Simulation summary

Calculations on Cr$_{\mathrm{i}}$ in Ge (charge +1, 5 unpaired electrons, no free-carrier scattering, 1e20 defects/cm³) with r²SCAN + T-matrix and Boltzmann transport (remark: this method missed its lab check on dopants that give free carriers; leaves out scattering by the defect's spin or reorientation) yield a κ$_{ph}$ at T = 200 K of 54.5 W/(m K), a κ$_{ph}$ at T = 400 K of 29.9 W/(m K) and a κ$_{ph}$ at T = 600 K of 20.8 W/(m K).
With r²SCAN + T-matrix and Boltzmann transport, we obtain for Na on C's site in 4H-SiC (P63mc) (4H polytype, hexagonal (h) C site, charge +2, 1 unpaired electron, Na relaxed off the site, like an interstitial beside a vacancy, no free-carrier scattering, 1e20 defects/cm³, averaged over directions) (remark: this method missed its lab check on dopants that give free carriers; the defect's scattering is probably a little low; leaves out scattering by the defect's spin or reorientation; may not be converged in the phonon mesh) a κ$_{ph}$ at T = 200 K of 225 W/(m K), a κ$_{ph}$ at T = 400 K of 113 W/(m K) and a κ$_{ph}$ at T = 600 K of 81.4 W/(m K).
With r²SCAN + T-matrix and Boltzmann transport, we obtain for Cl on Sb's site in AlSb (F-43m) (neutral, Cl relaxed off the site, like an interstitial beside a vacancy, 1e20 defects/cm³) (remark: this method missed its lab check) a κ$_{ph}$ at T = 200 K of 21.4 W/(m K), a κ$_{ph}$ at T = 400 K of 13.9 W/(m K) and a κ$_{ph}$ at T = 600 K of 10.6 W/(m K).
With HSE06 (partly with r²SCAN force constants) + T-matrix and Boltzmann transport, we obtain for La$_{\mathrm{Al}}$ in zinc-blende AlP (neutral, 1e20 defects/cm³) (remark: the same calculation in r2SCAN missed its lab check; from a small supercell, whose images affect the defect strongly) a κ$_{ph}$ at T = 200 K of 47.9 W/(m K), a κ$_{ph}$ at T = 400 K of 31.7 W/(m K) and a κ$_{ph}$ at T = 600 K of 23.6 W/(m K).
Calculations on C$_{\mathrm{i}}$ in zinc-blende BP (F$\bar{4}$3m, cubic) (neutral, 1e20 defects/cm³) with HSE06 (partly with r²SCAN force constants) + T-matrix and Boltzmann transport (remark: the same calculation in r2SCAN missed its lab check; from a small supercell, whose images affect the defect strongly) yield a κ$_{ph}$ at T = 200 K of 197 W/(m K), a κ$_{ph}$ at T = 400 K of 107 W/(m K) and a κ$_{ph}$ at T = 600 K of 79.3 W/(m K).
Calculations on a boron dopant on a zinc site in sphalerite ZnTe (defect charge +1, concentration 1e20 cm⁻³, carrier-phonon scattering not included) with PBEsol (partly with r²SCAN force constants) + T-matrix and Boltzmann transport (remark: the same calculation in r2SCAN missed its lab check on dopants that give free carriers; the defect's scattering is probably a little low) yield a κ$_{ph}$ at T = 200 K of 24.6 W/(m K), a κ$_{ph}$ at T = 400 K of 12.2 W/(m K) and a κ$_{ph}$ at T = 600 K of 7.55 W/(m K).
Calculations on Mn$_{\mathrm{i}}$ in GaAs (charge +2, 5 unpaired electrons, no free-carrier scattering, 1e20 defects/cm³) with PBEsol (partly with r²SCAN force constants) + T-matrix and Boltzmann transport (remark: the same calculation in r2SCAN missed its lab check on dopants that give free carriers; the defect's scattering is probably a little low; leaves out scattering by the defect's spin or reorientation) yield a κ$_{ph}$ at T = 200 K of 38.4 W/(m K), a κ$_{ph}$ at T = 400 K of 20.0 W/(m K) and a κ$_{ph}$ at T = 600 K of 13.4 W/(m K).
With HSE06 (partly with r²SCAN force constants) + T-matrix and Boltzmann transport, we obtain for Ni on C's site in C (Fd-3m) (charge +2, no free-carrier scattering, 1e20 defects/cm³) (remark: the same calculation in r2SCAN missed its lab check on dopants that give free carriers; from a small supercell, whose images affect the defect strongly) a κ$_{ph}$ at T = 200 K of 1070 W/(m K), a κ$_{ph}$ at T = 400 K of 566 W/(m K) and a κ$_{ph}$ at T = 600 K of 479 W/(m K).
With PBEsol (partly with r²SCAN force constants) + T-matrix and Boltzmann transport, we obtain for W$_{\mathrm{i}}$ in c-BN (neutral, 1e20 defects/cm³) (remark: the same calculation in r2SCAN missed its lab check; from a small supercell, whose images affect the defect strongly) a κ$_{ph}$ at T = 200 K of 193 W/(m K), a κ$_{ph}$ at T = 400 K of 147 W/(m K) and a κ$_{ph}$ at T = 600 K of 143 W/(m K).
Calculations on Ba on Si's site in diamond cubic Si (Fd-3m) (charge +1, 1 unpaired electron, Ba relaxed off the site, no free-carrier scattering, 1e20 defects/cm³) with r²SCAN + T-matrix and Boltzmann transport (remark: this method missed its lab check on dopants that give free carriers; leaves out scattering by the defect's spin or reorientation; rough, as an atom is too loosely held to be harmonic) yield a κ$_{ph}$ at T = 200 K of 44.8 W/(m K), a κ$_{ph}$ at T = 400 K of 32.6 W/(m K) and a κ$_{ph}$ at T = 600 K of 26.2 W/(m K).
Calculations on Ce$_{\mathrm{Zn}}$ in rhombohedral ZnInGaO$_{4}$ (R3m, rhombohedral) (ordered model, charge +2, no free-carrier scattering, 1e20 defects/cm³, averaged over directions) with r²SCAN + T-matrix and Boltzmann transport (remark: this method missed its lab check on dopants that give free carriers; the defect's scattering is probably a little low; the real, disordered material conducts heat much less well) yield a κ$_{ph}$ at T = 200 K of 20.3 W/(m K), a κ$_{ph}$ at T = 400 K of 10.8 W/(m K) and a κ$_{ph}$ at T = 600 K of 7.51 W/(m K).
With HSE06 (partly with r²SCAN force constants) + T-matrix and Boltzmann transport, we obtain for Cu$_{\mathrm{i}}$ in InP (charge +1, no free-carrier scattering, 1e20 defects/cm³) (remark: the same calculation in r2SCAN missed its lab check on dopants that give free carriers; the defect's scattering is probably a little low; rough, as it relaxed to another structure than r2SCAN's; that move may be an artifact of one k-point) a κ$_{ph}$ at T = 200 K of 40.1 W/(m K), a κ$_{ph}$ at T = 400 K of 21.7 W/(m K) and a κ$_{ph}$ at T = 600 K of 14.9 W/(m K).
Calculations on W$_{\mathrm{In}}$ in InN (charge +3, no free-carrier scattering, 1e20 defects/cm³, averaged over directions) with PBEsol (partly with r²SCAN force constants) + T-matrix and Boltzmann transport (remark: the same calculation in r2SCAN missed its lab check on dopants that give free carriers; the defect's scattering is probably a little low; from a small supercell, whose images affect the defect strongly; the host's gap nearly or wholly closes in this functional) yield a κ$_{ph}$ at T = 200 K of 69.4 W/(m K), a κ$_{ph}$ at T = 400 K of 38.3 W/(m K) and a κ$_{ph}$ at T = 600 K of 27.1 W/(m K).
Calculations on Al$_{\mathrm{i}}$ in GaP (charge +1, no free-carrier scattering, 1e20 defects/cm³) with r²SCAN + T-matrix and Boltzmann transport (remark: this method missed its lab check on dopants that give free carriers; the defect's scattering is probably a little low; may not be converged in the phonon mesh) yield a κ$_{ph}$ at T = 200 K of 47.4 W/(m K), a κ$_{ph}$ at T = 400 K of 25.7 W/(m K) and a κ$_{ph}$ at T = 600 K of 18.5 W/(m K).
With PBEsol (partly with r²SCAN force constants) + T-matrix and Boltzmann transport, we obtain for B on Ga's site in alpha-Ga2O3 (R-3c) (charge +4, B relaxed off the site, no free-carrier scattering, 1e20 defects/cm³, averaged over directions) (remark: the same calculation in r2SCAN missed its lab check on dopants that give free carriers; the defect's scattering is probably a little low; rough, as an atom is too loosely held to be harmonic) a κ$_{ph}$ at T = 200 K of 12.1 W/(m K), a κ$_{ph}$ at T = 400 K of 7.26 W/(m K) and a κ$_{ph}$ at T = 600 K of 5.37 W/(m K).
Calculations on interstitial Zn in zinc-blende InAs (F-43m) (charge +2, no free-carrier scattering, 1e20 defects/cm³) with HSE06 (partly with r²SCAN force constants) + T-matrix and Boltzmann transport (remark: the same calculation in r2SCAN missed its lab check on dopants that give free carriers; the defect's scattering is probably a little low) yield a κ$_{ph}$ at T = 200 K of 23.3 W/(m K), a κ$_{ph}$ at T = 400 K of 12.7 W/(m K) and a κ$_{ph}$ at T = 600 K of 8.59 W/(m K).